Crystal  Case  Method  Remark  Absolute IR intensity A per cell (E ∥ surface, both directions summed) [km/mol]
alpha-cristobalite SiO₂ (101) surface carrying 4.9 × 10¹⁴ single silanols/cm²  band of the bend of OH bonded to Si (mixed with the Si-O stretch of OH bonded to Si; motion of the slab's own bonds; 2 modes per cell) at the reacting site before the step O-H* + SiMe3(NC4H8) → O-SiMe2(NC4H8)* + CH4, 1.6 nm² cell  DFT (PBEsol)  not checked against measurements; rough, from few k-points  230